DFT results

r2SCAN gives the (01-12) Ca3(PO4)2 surface [#166] (O-terminated, with Ca, O and P beneath, from the bulk band edges) a conduction band minimum below the vacuum level of 0.7 eV. r2SCAN predicts that the (01-12) ordered Ga1.5Al0.5O3 surface [#148] (terminated by 2 O, with GaAl, 2 O and 2 Ga beneath, from the bulk band edges) has a conduction band minimum below the vacuum level of 4.2 eV. r2SCAN gives the (001) TlTaS3 surface [#62] (S-terminated, with Tl beneath, from the bulk band edges) a conduction band minimum below the vacuum level of 4.9 eV. HSE06 gives the (001) ordered AgGaTe1.5S0.5 surface [#5] (Te-terminated, with Ga beneath, from the bulk band edges) a conduction band minimum below the vacuum level of 4.2 eV. HSE06 gives the (001) surface of TaNbO4 [C2/m] (ending in O over Ta, from the bulk band edges) a conduction band minimum below the vacuum level of 4.9 eV. HSE06 gives the (110) Ge7Si25 surface [#1] (Ge2Si6-terminated, with 8 Si beneath, from the bulk band edges) a conduction band minimum below the vacuum level of 4.1 eV. r2SCAN gives the (001) SrSiS3 surface [#12] (SrS3-terminated, with 2 Si beneath, from the bulk band edges) a conduction band minimum below the vacuum level of 2.3 eV. r²SCAN+rVV10 predicts that the (10-1) C18H12F4MnN2O6 surface [#2] (H-terminated, with CN (out of CNF), CH (out of CH2O2F), CH, C, C (out of CH) and 2 H beneath, from the bulk band edges) has a conduction band minimum below the vacuum level of 3.5 eV. r²SCAN+rVV10 gives the (100) Ba2YInSe5 surface [#36] (terminated by a half layer of Ba2YInSe5, with Ba2YInSe5 beneath, from the bulk band edges) a conduction band minimum below the vacuum level of 3.5 eV. HSE06 gives the (010) surface of K2Cu3(SeO3)4 [P-1] (ending in K over O, from the bulk band edges) a conduction band minimum below the vacuum level of 2.8 eV. HSE06 gives the (01-1) surface of C10H18Cu2N4O10 [P-1] (ending in H (out of H2O2) over O (out of NHO), H, half a plane of H, H, N, NH (out of NHO), Cu, HO2 (out of H2O2) and H, from the bulk band edges) a conduction band minimum below the vacuum level of 2.3 eV. r2SCAN predicts that the (101) surface of HgBeSe2 [I-42d] (ending in half a plane of Se over Hg, from the bulk band edges) has a conduction band minimum below the vacuum level of 4.7 eV.